[LDA (VWN)] MoLiRb2F6 [Fm-3m, cubic], at the lattice parameters of K2LiMoF6: largest atomic spin magnetic moment = 1.896 Bohr magnetons
[PBEsol] PdY3Mg3Si2 [P-62m, hexagonal]: heat of formation = -0.71 eV/atom
[r2SCAN] Bi2AlGaO6 [Cm]: heat of formation = -1.97 eV/atom
[r2SCAN+D3(BJ)] ZrSeTe [P3m1, trigonal]: lattice parameter along the a axis = 3.886 Å, unit-cell edge length c = 6.481 Å, mass per unit volume = 5.836 g/cm3, ⟨d_NN⟩ = 2.759 Å, average distance between Zr and its 6 nearest neighbours = 2.797 Å